Within G0W0 with the Bethe-Salpeter equation (from r2SCAN), cubic AlN in F-43m, no. 216 is found to have a G0W0-BSE energy of the first direct exciton of 6.10 eV and a calculated excitonic binding energy entering the optical bandgap of 0.22 eV. Within G0W0 with the Bethe-Salpeter equation (from r2SCAN), KAcS2 in R-3m is found to have a G0W0-BSE energy of the first direct exciton of 4.15 eV and a calculated excitonic binding energy entering the optical bandgap of 0.49 eV. Within G0W0 with the Bethe-Salpeter equation (from r2SCAN), tetragonal K2NaAlH2F4 in I4/mmm, no. 139 is found to have a G0W0-BSE energy of the first direct exciton of 8.63 eV and a calculated excitonic binding energy entering the optical bandgap of 1.53 eV.